DFT results

Fe<sub>7</sub>Ni<sub>5</sub> in Cmmm / DFT-r2SCAN / E<sub>f</sub> -0.06 eV per atom
(10-16)-oriented Zr<sub>6</sub>N surface in P-3m1 / DFT-r2SCAN / specific surface energy 1.91 J/m^2
copper germanium sulphide in Imm2 / DFT-HSE06 / magnetization M 0.00 μB per atom
(100)-oriented YMg<sub>16</sub>Al<sub>12</sub> surface in I-43m / DFT-r2SCAN / specific surface energy 0.78 J/m^2
CdInPSe in R3m, Pd<sub>In</sub> center / r2SCAN+rVV10, against HSE06's band edges / acceptor transition level relative to the valence band maximum 0.84 eV / deepest defect transition level, from the nearer of the VBM and CBM 0.53 eV
YNi<sub>3</sub>Ge<sub>2</sub> in P6/mmm / DFT-r2SCAN / E<sub>f</sub> -0.53 eV per atom
CdSc2O4 in Pnma / DFT-HSE06 / computed energy band gap 4.29 eV
MoBe4 in I4/mmm / DFT-r2SCAN / atomic volume 9.2 A^3/atom
TaZn7Ge8As12P4 in P1 / DFT-r2SCAN / K<sub>0</sub> 71 GPa
Li<sub>2</sub>Mo<sub>3</sub>S<sub>4</sub> in P1, neutral V<sub>Mo</sub> center, under molybdenum-rich conditions / r2SCAN+rVV10 / formation energy 2.49 eV
Bi2SbSe3 in P-3m1 / r2SCAN+D4 / E<sub>f</sub> -0.36 eV per atom
SnSi2O6 in C2/c / G0W0 with spin-orbit coupling / computed energy band gap 6.68 eV
Ga2AsS in P4/mmm, (101) surface / DFT-r2SCAN / specific surface energy 0.24 J/m^2
Tb<sub>2</sub>TeS<sub>2</sub> in Immm / r2SCAN+rVV10 (remark: 4f moments left out) / magnetization M 0.00 μB per atom
GeAs<sub>2</sub>Te<sub>4</sub> in R-3m, scheme: MBD-FI, parts: layers / HSE06+TS (on r2SCAN+rVV10's structures) / exfoliation energy per unit area (HSE06+TS-vdW) 17.3 meV Å⁻²
CaAl<sub>2</sub>As<sub>2</sub>O<sub>7</sub> in R-3c / DFT-r2SCAN / E<sub>f</sub> -2.51 eV per atom